DFT results

r2SCAN molecular dynamics run on Si(100)-2×1 fully covered by H-Si-Si-H dimers, one impact of a neutral 5 eV H atom, incident along the surface normal, aim point 0.1 Å from the topmost Si, trajectory 0.58 Å from H (1.4 Å above the top) and 0.10 Å from a top Si, T = 0 K (remark: not checked against measurements; the total energy wasn't well conserved; one trajectory, not a mean) finished: KE of reflected H = 1.52 eV, percentage of initial kinetic energy retained by the reflected hydrogen = 30.4 %